DFT (r2SCAN) predicts that ZrFeCo(031) (Imma) has a surface formation energy of 2.4 J m-2.